Computed values

With DFT (r2SCAN), we obtain for a Zn atom occupying an Ag lattice site (Zn_Ag) in monoclinic La4Au3Ag [Pm] (1/4 substitution) an a-axis lattice constant of 5.960 angstrom, a unit-cell parameter b of 4.872 angstrom, a c-axis lattice parameter of 7.651 angstrom, an average distance from the dopant site to its 9 nearest neighbors of 3.161 angstrom and a ΔV_atom/V_atom of -0.275 %.
With DFT (r2SCAN), we obtain for rhombohedral Ti2FeCoSb2 [R3m] (remark: doubtful) an a-axis lattice constant of 4.172 angstrom and a c-axis lattice parameter of 20.61 angstrom.
With DFT (r2SCAN), we obtain for a N atom occupying an O lattice site (N_O) in hexagonal FrYO2 [P63/mmc] (1/16 substitution) an a-axis lattice constant of 3.587 angstrom, a c-axis lattice parameter of 13.90 angstrom, an average distance from the dopant site to its 3 nearest neighbors of 2.424 angstrom and a ΔV_atom/V_atom of 0.617 %.
Calculations on a C atom occupying a P lattice site (C_P) in orthorhombic Ga4PAs2Sb [Amm2] (1/4 substitution) with DFT (r2SCAN) yield an a-axis lattice constant of 3.967 angstrom, a unit-cell parameter b of 8.082 angstrom, a c-axis lattice parameter of 11.40 angstrom, an average distance from the dopant site to its 4 nearest neighbors of 2.060 angstrom and a ΔV_atom/V_atom of -3.109 %.
Calculations on a Ge atom occupying an In lattice site (Ge_In) in monoclinic InAl2Sb3 [Cc] (1/6 substitution) with DFT (r2SCAN) yield an a-axis lattice constant of 7.697 angstrom, a unit-cell parameter b of 13.37 angstrom, a c-axis lattice parameter of 7.682 angstrom, an average distance from the dopant site to its 4 nearest neighbors of 2.754 angstrom and a ΔV_atom/V_atom of -0.381 %.
With DFT (r2SCAN), we obtain for a Cd atom occupying a Zn lattice site (Cd_Zn) (next to 4 Hf, 4 Y and 3 Zn) in rhombohedral Y2Hf3Zn2 [R3m] (1/8 substitution) an a-axis lattice constant of 4.977 angstrom, a c-axis lattice parameter of 22.15 angstrom, an average distance from the dopant site to its 11 nearest neighbors of 3.138 angstrom and a ΔV_atom/V_atom of 1.151 %.
With DFT (r2SCAN), we obtain for a Bi atom occupying a Pb lattice site (Bi_Pb) in cubic Ra2PbTeO6 [Fm-3m] (1/4 substitution) an a-axis lattice constant of 8.749 angstrom, an average distance from the dopant site to its 6 nearest neighbors of 2.358 angstrom and a ΔV_atom/V_atom of -0.138 %.
Calculations on tetragonal MgVCo2 [P4/mmm] with DFT (r2SCAN) yield an a-axis lattice constant of 2.893 angstrom, a c-axis lattice parameter of 6.179 angstrom, a density of 6.202 g cm⁻³, a nearest-neighbor distance averaged over all atoms of 2.500 angstrom and a minimum atomic pair distance r_min of 2.430 angstrom.
With DFT (r2SCAN), we obtain for rhombohedral Mg3YRhNi7 [R3m] an a-axis lattice constant of 4.829 angstrom and a c-axis lattice parameter of 24.50 angstrom.
With DFT (r2SCAN), we obtain for Ta4Al2CN [P-3m1] an a-axis lattice constant of 3.015 angstrom, a c-axis lattice parameter of 14.22 angstrom, a density of 11.93 g cm⁻³, a nearest-neighbor distance averaged over all atoms of 2.343 angstrom and a minimum atomic pair distance r_min of 2.161 angstrom.
With DFT (PBEsol), we obtain for a Mn atom occupying a Pd lattice site (Mn_Pd) in orthorhombic NbPd2 [Immm] (1/18 substitution) an a-axis lattice constant of 2.790 angstrom, a unit-cell parameter b of 3.919 angstrom, a c-axis lattice parameter of 8.355 angstrom, an average distance from the dopant site to its 12 nearest neighbors of 2.765 angstrom and a ΔV_atom/V_atom of -0.204 %.
Calculations on monoclinic Zn6SeTe5 [Pm] with DFT (r2SCAN) yield an a-axis lattice constant of 7.395 angstrom, a unit-cell parameter b of 4.276 angstrom and a c-axis lattice parameter of 10.46 angstrom.
Calculations on Ni substituting for Au in La2Au [Pnma] (1 in 8) with DFT (r2SCAN) yield an a-axis lattice constant of 7.462 angstrom, a unit-cell parameter b of 5.160 angstrom, a c-axis lattice parameter of 9.389 angstrom, an average distance from the dopant site to its 7 nearest neighbors of 3.023 angstrom and a ΔV_atom/V_atom of -1.559 %.
With DFT (r2SCAN), we obtain for a Cd atom occupying a Mg lattice site (Cd_Mg) in sodalite-type Mg4P6N12S (1/8 substitution) an a-axis lattice constant of 8.309 angstrom, an average distance from the dopant site to its 3 nearest neighbors of 2.242 angstrom and a ΔV_atom/V_atom of 0.853 %.
With DFT (r2SCAN), we obtain for a Fe atom occupying an Al lattice site (Fe_Al) in Ta2AlC MAX phase (1/8 substitution) an a-axis lattice constant of 3.075 angstrom, a c-axis lattice parameter of 13.94 angstrom, an average distance from the dopant site to its 12 nearest neighbors of 2.960 angstrom and a ΔV_atom/V_atom of -0.072 %.
Calculations on a W atom occupying a Ti lattice site (W_Ti) (site 2 of 3) in monoclinic ZrTiN2 [C2] (1/8 substitution) with DFT (PBEsol) yield an a-axis lattice constant of 10.78 angstrom, a unit-cell parameter b of 6.236 angstrom, a c-axis lattice parameter of 5.373 angstrom, an average distance from the dopant site to its 6 nearest neighbors of 2.172 angstrom and a ΔV_atom/V_atom of 0.209 %.